First-principles data

We ran DFT (PBEsol) on Pd$_2$NiB$_3$ [Cmcm, #63] (uniaxial strain ∥ [010]: +2%) and found that its density of states within about 0.4 eV of the Fermi level is 0.310 states/eV per atom, its energy relative to the unstrained cell is 2.255 meV/atom and its uniaxial stress, positive in tension is 3.772 GPa. We ran DFT (PBE) on TaNb$_2$WC$_2$ [P3m1, #156] (P3m1 site ordering, fraction of unlike pairs = 10%) and found that its density of states within about 0.4 eV of the Fermi level is 0.429 states/eV per atom and its energy relative to the P3m1 order with 40% unlike pairs is 19.85 meV/atom.